compound & symmetry & system & functional & remark & result \\
\hline
InGa3P2Sb2 & P-4m2 & B substituting for Ga (next to 4 Sb), 1 in 12 & hybrid DFT (HSE06) & - & substitution energy 1.55 eV \\
A15 Mo$_3$Ge & - & $\mathrm{Sn_{Mo}}$ center, 1/24 substitution & SG4 & doubtful: it includes the strain energy of another functional's geometry & substitution energy 2.56 eV \\
rhombohedral Al$_2$InGa$_3$PAs$_5$ & R3 & - & DFT-PBEsol & - & mean electron mass 0.06 electron masses \\
Cu2HgSiSe2Te2 & Aem2 & - & DFT (r2SCAN) & - & volume 25.5 Å³ per atom \\